Calculated properties

At the SCAN level, a neutral Si-on-Ge antisite in SiGe in R-3m (52-atom cell) shows a calculated widest gap in the density of states around EF of 0.618 eV and a calculated E_gap (HOMO-LUMO) of 0.618 eV. Experiment gives Si0.5Ge0.5 (alloy, amorphous) an optical gap of 1.45 eV (film, hydrogenated a-Si,Ge:H, about 50 at.% Ge, glow discharge, Tauc plot).